| formula | space group | case | theory | remark | result |
|---|---|---|---|---|---|
| Au3Cu3InSn | Pmm2 | - | DFT (PBEsol) | - | DOS near EF (about ±0.2 eV) 0.331 states/eV per atom |
| GaHg | P213 | - | DFT (PBEsol) | - | DOS near EF (about ±0.2 eV) 0.443 states/eV per atom |
| Ag2CMg2O | R3m | - | PBEsol+D3(BJ) | - | DOS near EF (about ±0.2 eV) 0.236 states/eV per atom |
| Ag6SbBi | P-6m2 | - | DFT (r2SCAN) | doubtful | DOS near EF (about ±0.2 eV) 0.178 states/eV per atom |
| As2BaCoFe | I-4m2 | (100) plane strained biaxially by -2.4% | DFT (PBE) | - | DOS near EF (about ±0.2 eV) 0.571 states/eV per atom; ΔE vs. the undeformed cell 11.64 meV per atom; average in-plane stress (σxx + σyy)/2 (tensile > 0) -3.928 GPa |
| AlGaNSb | R3m | - | DFT (LDA) | doubtful | DOS near EF (about ±0.2 eV) 0.248 states/eV per atom; mean Fermi velocity ⟨vF⟩ 9.113 10⁵ m/s |
| N3W2Zr | Immm | - | DFT (PBE) | - | DOS near EF (about ±0.2 eV) 0.461 states/eV per atom |
| NbSc2Se6Ta | R3 | (0001) plane strained biaxially by +1% | DFT (PBE) | - | DOS near EF (about ±0.2 eV) 0.534 states/eV per atom; ΔE vs. the undeformed cell 1.400 meV per atom; average in-plane stress (σxx + σyy)/2 (tensile > 0) 0.985 GPa |
| In3Lu | Pm-3m | - | DFT (PBEsol) | doubtful | DOS near EF (about ±0.2 eV) 0.414 states/eV per atom |
| WSiC2 | R3m | +0.75% uniaxial strain along [0001] | DFT (PBEsol) | - | DOS near EF (about ±0.2 eV) 0.398 states/eV per atom; mean Fermi velocity ⟨vF⟩ 3.419 10⁵ m/s |
| CaMgTa2N4 | I-4m2 | -1.5% biaxial strain in the (001) plane | DFT (PBE) | - | DOS near EF (about ±0.2 eV) 0.261 states/eV per atom; ΔE vs. the undeformed cell 9.543 meV per atom; average in-plane stress (σxx + σyy)/2 (tensile > 0) -9.106 GPa |
| CHf3N2 | P-3m1 | uniaxial strain ε = +1% along [0001] | optB88-vdW | - | DOS near EF (about ±0.2 eV) 0.259 states/eV per atom |
| GeHfSiTi | Pmmm | - | DFT (PBE) | - | DOS near EF (about ±0.2 eV) 0.534 states/eV per atom; mean Fermi velocity ⟨vF⟩ 3.829 10⁵ m/s |
| N2NbTa | P-6m2 | - | DFT (PBE) | - | DOS near EF (about ±0.2 eV) 0.068 states/eV per atom; G_Hill 229.1 GPa; VRH-averaged elastic modulus E 557.2 GPa; elastic stiffness c11 604.8 GPa; elastic stiffness c12 199.8 GPa; elastic stiffness c13 138.1 GPa |
| TiS2 | P-3m1 | - | DFT (LDA) | - | DOS near EF (about ±0.2 eV) 0.218 states/eV per atom; mean Fermi velocity ⟨vF⟩ 3.961 10⁵ m/s; G_Hill 37.10 GPa; VRH-averaged elastic modulus E 89.20 GPa; elastic stiffness c11 155.0 GPa; elastic stiffness c12 30.71 GPa |
| N2NbTi | P4/mmm | - | DFT (PBE) | - | DOS near EF (about ±0.2 eV) 0.455 states/eV per atom; mean Fermi velocity ⟨vF⟩ 8.045 10⁵ m/s |